Simulation summary

At the PBEsol+U level, tetragonal ZnCdO$_2$ (space group P4/mmm, tetragonal) (remark: without LO-TO splitting) shows a highest zone-center phonon frequency of 515 cm⁻¹.

At the HSE level, Au3Zn (space group Pm-3m) (remark: without LO-TO splitting) shows a highest zone-center phonon frequency of 144 cm⁻¹.

According to GGA-PBEsol, orthorhombic InGaAsSb (space group Pmm2, orthorhombic) (uniaxial strain ε = -4.5% along [100]) (remark: without LO-TO splitting) has a highest zone-center phonon frequency of 239 cm⁻¹.

At the WC level, orthorhombic Si$_2$CSn (space group Fmm2, orthorhombic) (remark: without LO-TO splitting) shows a highest zone-center phonon frequency of 684 cm⁻¹.

According to MACE-MPA-0 (machine-learned potential), orthorhombic Hf$_4$N$_3$O (space group Cmmm, orthorhombic) (remark: without LO-TO splitting) has a highest zone-center phonon frequency of 499 cm⁻¹.

According to r²SCAN, SrFeN (space group P4/nmm) (remark: without LO-TO splitting) has a highest zone-center phonon frequency of 718 cm⁻¹.

According to WC, orthorhombic Mg$_2$PdO$_4$ (space group Cmmm, orthorhombic) (remark: without LO-TO splitting) has a highest zone-center phonon frequency of 595 cm⁻¹.

At the GGA-PBEsol level, tetragonal MnAg$_2$AuS$_4$ (space group I$\bar{4}$2m, tetragonal) (biaxially strained by +1% in the (001) plane) (remark: without LO-TO splitting) shows a highest zone-center phonon frequency of 399 cm⁻¹.

At the r²SCAN level, monoclinic La$_3$Y$_3$InGa$_2$Ge$_3$ (space group C2, monoclinic) (biaxially strained by -1.5% in the (001) plane) (remark: without LO-TO splitting) shows a highest zone-center phonon frequency of 195 cm⁻¹.

According to GGA-PBEsol, BeCdGeS3O (space group P1, No. 1) (-2% biaxial strain in the (010) plane) (remark: without LO-TO splitting) has a highest zone-center phonon frequency of 814 cm⁻¹.

At the GGA-PBEsol level, orthorhombic Hg$_2$Mg$_3$S$_2$Te$_3$ (space group Imm2, orthorhombic) (remark: without LO-TO splitting) shows a highest zone-center phonon frequency of 317 cm⁻¹.

At the r²SCAN level, monoclinic Sr$_2$N$_2$Cl (space group C2/c, monoclinic) (lattice parameters set to Ba$_2$N$_2$Cl values) (remark: without LO-TO splitting) shows a highest zone-center phonon frequency of 1210 cm⁻¹.

According to r²SCAN, tetragonal Zn$_4$CdS$_3$Se$_2$ (space group I4mm, tetragonal) (remark: without LO-TO splitting) has a highest zone-center phonon frequency of 325 cm⁻¹.

According to r2SCAN+D3(BJ), trigonal HfPt$_2$S$_3$Se$_3$ (space group P3m1, trigonal) (remark: without LO-TO splitting) has a highest zone-center phonon frequency of 331 cm⁻¹.

At the PET-OMat-S (machine-learned potential) level, rhombohedral InGaN$_2$ (space group R3m, rhombohedral) (remark: without LO-TO splitting) shows a highest zone-center phonon frequency of 650 cm⁻¹.

At the r2SCAN+D4 level, cubic Li$_6$PO$_5$F (space group F$\bar{4}$3m, cubic) (remark: without LO-TO splitting) shows a highest zone-center phonon frequency of 1056 cm⁻¹.

According to SevenNet-l3i5 (machine-learned potential), TaV2C2 (space group Immm) (remark: without LO-TO splitting) has a highest zone-center phonon frequency of 713 cm⁻¹.

At the DFT-LDA level, tetragonal Ag$_2$CdGeS$_4$ (space group I$\bar{4}$2m, tetragonal) (remark: without LO-TO splitting) shows a highest zone-center phonon frequency of 369 cm⁻¹.

At the GGA-PBEsol level, tetragonal LaYGa$_2$ (space group P4/mmm, tetragonal) (remark: without LO-TO splitting) shows a highest zone-center phonon frequency of 153 cm⁻¹.

At the HSE level, tetragonal CaHfIr$_2$Al (space group I$\bar{4}$m2, tetragonal) (remark: without LO-TO splitting) shows a highest zone-center phonon frequency of 310 cm⁻¹.

According to PBEsol+D3, monoclinic SOBr$_2$ (space group P2$_1$/m, monoclinic) (remark: doubtful: it relaxed to a cell whose proportions differ from the given one's by over 8%; without LO-TO splitting) has a highest zone-center phonon frequency of 1169 cm⁻¹.

According to r²SCAN, rhombohedral Pb$_4$SnS$_4$Se (space group R$\bar{3}$m, rhombohedral) (biaxially strained by +2% in the (0001) plane) (remark: without LO-TO splitting) has a highest zone-center phonon frequency of 225 cm⁻¹.

At the GGA-PBEsol level, monoclinic Cu$_2$ZnGeTe$_3$S (space group Cm, monoclinic) (uniaxial strain ε = +1.2% along [010]) (remark: without LO-TO splitting) shows a highest zone-center phonon frequency of 303 cm⁻¹.

At the BEEF-vdW level, trigonal ZnAl$_2$GeO$_6$ (space group P$\bar{3}$m1, trigonal) (remark: doubtful; without LO-TO splitting) shows a highest zone-center phonon frequency of 893 cm⁻¹.

According to GGA-PBEsol, orthorhombic Eu$_2$Au$_4$ZnGaIn$_2$ (space group C222, orthorhombic) (remark: without LO-TO splitting) has a highest zone-center phonon frequency of 183 cm⁻¹.

According to HSE, cubic Cs2NaAlF6 (space group Fm-3m) (+2% biaxial strain in the (001) plane) (remark: without LO-TO splitting) has a highest zone-center phonon frequency of 522 cm⁻¹.

According to GGA-PBEsol, In2Al5Sb7 (space group I-4m2) (remark: without LO-TO splitting) has a highest zone-center phonon frequency of 325 cm⁻¹.

According to r²SCAN, tetragonal Al$_2$At$_3$ (space group I4$_1$/amd, tetragonal) (lattice parameters set to Tl$_2$At$_3$ values) (remark: without LO-TO splitting) has a highest zone-center phonon frequency of 103 cm⁻¹.

At the GGA-PBEsol level, Ca5VO6 (space group C2/m) (+1% uniaxial strain along [010]) (remark: not the ground state; without LO-TO splitting) shows a highest zone-center phonon frequency of 474 cm⁻¹.

According to GGA-PBEsol, monoclinic Hf$_3$TiO$_8$ (space group C2/m, monoclinic) (remark: without LO-TO splitting) has a highest zone-center phonon frequency of 792 cm⁻¹.

According to PET-OMAD-S (machine-learned potential), rhombohedral Ba$_2$AuCu (space group R3m, rhombohedral) (uniaxial strain ε = -1.2% along [1$\bar{1}$00]) (remark: without LO-TO splitting) has a highest zone-center phonon frequency of 151 cm⁻¹.

At the SevenNet-0 (machine-learned potential) level, rhombohedral ErZnAsO (space group R$\bar{3}$m, rhombohedral) (remark: without LO-TO splitting) shows a highest zone-center phonon frequency of 414 cm⁻¹.